Computed values

At the r2SCAN+rVV10 level, a two-dimensional structure of MgMn₂O₈ (P3̄m1) (2-layer stack) shows an electron affinity of 6.81 eV.
According to PBEsol, Rb₂CaBr₄(110) (C2/m) (8.2 Å slab) has an electron affinity of 2.09 eV.
At the HSE06 level, KAuTe₂(100) (P4/mbm) (12.1 Å slab) shows an electron affinity of 4.14 eV.
According to LDA, K₂S₂O₅(010) (P2₁/m) (9.2 Å slab) has an electron affinity of 2.63 eV.
At the r2SCAN level, ordered Cs₀.₅Rb₀.₅CdP(112̄0) (P3̄m1) (11.0 Å slab) shows an electron affinity of 2.55 eV.
At the PBEsol level, a slab cut parallel to the (001) plane of CdHfF₆ (thickness t ≈ 8 Å) shows an electron affinity of 4.54 eV.
According to r2SCAN, distrontium stannate(110) (Cmce) (10.4 Å slab) has an electron affinity of 2.56 eV.
According to PBEsol, Cs₃H₂F(001) (Immm) (13.0 Å slab) has an electron affinity of 0.74 eV.